Hf2GeSiO8 (space group I-4m2) | DFT-PBE | reciprocal of the direction-averaged inverse hole effective mass 2.598 m_e
anduoite (RuAs2) | hybrid DFT (HSE06) | calculated energy band gap 1.04 eV; vs observed: band gap = 0.8 eV
ordered Hf0.5Ti0.5O2 (space group R-3m, rhombohedral) | DFT (r2SCAN) | reciprocal of the direction-averaged inverse hole effective mass 0.646 m_e
ordered Hf0.5Zr0.5N (space group P4/mmm, tetragonal), +2% uniaxial strain along [100] | rev-vdW-DF2 | lowest optical phonon frequency at Γ (imaginary shown as negative) 173.2 cm^-1
Br3 Pb1 Tl1 (space group Pm-3m, cubic) | DFT-PBEsol | ΔEf -0.85 eV atom⁻¹
LaPtSb (space group P-6m2) | DFT-PBEsol | density of states within about 0.2 eV of the Fermi energy 0.449 states/eV per atom | Fermi-surface average of vF 3.769 10⁵ m/s | isotropic shear modulus μ (Hill approximation) 32.13 GPa | E_Hill 86.80 GPa | C11 179.9 GPa | C12 135.6 GPa
Al1 Ga1 O3 (space group R-3, rhombohedral), +1.6% biaxial strain in the (0001) plane | DFT-PBE | a 5.008 Å | unit cell dimension c 13.28 Å | ρ_calc 4.999 g/cm³ | mean distance to the closest neighbouring atom 1.918 Å | minimum first-shell coordination distance d_min of Ga 1.950 Å | longest Ga bond length in the first coordination shell 2.143 Å
Fe2 Mg1 O8 Sb2 Sr2 (space group I4/mmm, tetragonal) | r2SCAN+rVV10 (remark: doubtful: it includes the strain energy of another functional's geometry) | ΔEf -1.90 eV atom⁻¹